formula  space group  functional  density of states within about 0.2 eV of the Fermi level [states/eV per atom]
TaWS2Se2  #156  r2SCAN  0.409